* bare Si(100) slab with p(2×2) dimer buckling, surface Si atom (bonded to 3 Si, and to Cl of the adsorbate; 0.3 Å below the adsorbate-free surface's top heavy atom) beside reacted SiMe2Cl2 (split into C2H6ClSi (on Si) and Cl (on Si)), surface coverage 0.85 nm⁻²: r²SCAN+rVV10 (remark: other products may be lower) lower end of the Si–Si bond-length range 2.36 Å, maximum Si–Si bond length 2.41 Å, distance from surface Si to the bonded Cl atom of the adsorbate 2.09 Å